Calculated properties

When a top Ni atom (originally bonded to 5 O) carrying 1 HCOO (the surface has 1 H on its O atoms) on clean NiO(100) (1.38 nm² cell) is calculated with r2SCAN+rVV10, the net Bader charge on the Ni atom is 1.28 e, the net Bader charge of all ligands is -0.73 e, the Δz of the Ni atom (positive outward) is 0.12 angstrom, the shortest nickel–surface bond length is 2.03 angstrom and the number of surface atoms still bonded to the Ni atom is 4.

We ran r2SCAN+rVV10 on a top Ni atom (originally bonded to 5 Cl) carrying 1 TMEDA (TMEDA = tetramethylethylenediamine) on (10-14)-oriented NiCl2 surface (1.44 nm² cell) and found that its net Bader charge on the Ni atom is 1.12 e, its net Bader charge of all ligands is 0.25 e, its Δz of the Ni atom (positive outward) is 0.35 angstrom, its shortest nickel–surface bond length is 2.34 angstrom and its number of surface atoms still bonded to the Ni atom is 5.

When a Ni atom occupying a Zn lattice site (Ni_Zn) in cubic ZnSe is calculated with r²SCAN, the Q_Bader(Ni), q = +1 is 0.73 e, the Q_Bader(Ni), q = 0 is 0.72 e and the Q_Bader(Ni), q = -1 is 0.44 e.

When a Ni atom occupying an Al lattice site (Ni_Al) in zinc-blende AlP is calculated with r²SCAN, the Q_Bader(Ni), q = 0 is 0.49 e and the Q_Bader(Ni), q = -1 is 0.46 e.

We ran r2SCAN+rVV10 on a Ni atom occupying an In lattice site (Ni_In) in zinc-blende InAs (remark: this charge state isn't settled) and found that its Q_Bader(Ni), q = 0 is 0.39 e.

When Ni on Al's site in wurtzite AlN (P63mc) is calculated with r²SCAN, the Q_Bader(Ni), q = +2 is 1.21 e, the Q_Bader(Ni), q = +1 is 1.21 e, the Q_Bader(Ni), q = 0 is 1.19 e, the Q_Bader(Ni), q = -1 is 1.02 e and the Q_Bader(Ni), q = -2 is 0.54 e.

When a Ni atom occupying a Ge lattice site (Ni_Ge) in ordered Ge0.25Si0.75 (P-4m2) (an ordered alloy) is calculated with r²SCAN (remark: this charge state isn't settled; may be far off, from a poor partition), the Q_Bader(Ni), q = 0 is -0.63 e.

When the added Ni atom (originally bonded to 3 Ni) carrying 1 PF3 on adatom-bearing Ni(111) (1.30 nm² cell) is calculated with r2SCAN+rVV10 (remark: a state may be metastable), the net Bader charge on the Ni atom is 0.07 e, the net Bader charge of all ligands is -0.04 e, the Δz of the Ni atom (positive outward) is 0.03 angstrom, the shortest nickel–surface bond length is 2.29 angstrom and the number of surface atoms still bonded to the Ni atom is 3.

We ran r²SCAN on a Ni atom occupying an Al lattice site (Ni_Al) in ordered Sc0.125Al0.875N (Cm) (an ordered alloy, on the 2a site with 4 N neighbours at a mean 1.91 Å) (remark: this charge state isn't settled) and found that its Q_Bader(Ni), q = +2 is 1.19 e and its Q_Bader(Ni), q = +1 is 1.19 e.